DFT results

| crystal | space group | case | theory | remark | S-wave velocity of the polycrystalline material [km s⁻¹] | Debye temperature derived from elastic moduli [K] |
|---|---|---|---|---|---|---|
| AsCs₂PZn₂ | #187 | SL with (m, n) = (1, 1) | PBEsol | - | 2.225 | 239.7 |
| CoMoRhTa | #47 | - | HSE06 | - | 2.877 | 397.8 |
| AsB₄P₂Sb | #6 | SL with (m, n) = (1, 1) | PET-OMat-S (machine-learned potential) | - | 5.122 | 698.0 |
| Ba₂CsKSb₂ | #164 | SL with (m, n) = (1, 1) | vdW-DF-C09 | - | 1.855 | 181.1 |
| Co₂CuTi | #123 | - | r²SCAN | doubtful | 3.566 | 520.8 |
| MnFeAl4 | P4/mmm | - | PBEsol | - | 4.655 | 657.1 |
| InCrFBr2 | P4/mmm | - | PBEsol | - | 2.053 | 242.4 |